First-principles data

RhMnTe (F$\bar{4}$3m)
functional: DFT (PBE)
volume: 19.4 Å³ per atom